Calculated properties

PbZnSSe (#156)
functional: TM
mean electron mass: 0.20 m_e

RbGaTe2 (#140)
functional: rVV10
mean electron mass: 0.27 m_e

Mg2Zn3SSe4 (R3m)
functional: r2SCAN+D3(BJ)
mean electron mass: 0.18 m_e

MgHgZn2Te4 (#156)
functional: DFT (LDA)
mean electron mass: 0.06 m_e

Sc2Se3 (P-3m1)
functional: r2SCAN+rVV10
mean electron mass: 0.59 m_e

CaMoS4 (#88)
functional: DFT (LDA)
mean electron mass: 0.84 m_e

ordered In0.8Al0.2P (#160)
functional: DFT (LDA)
mean electron mass: 0.06 m_e

AlNO4 (#4)
functional: DFT-r2SCAN
mean electron mass: 0.55 m_e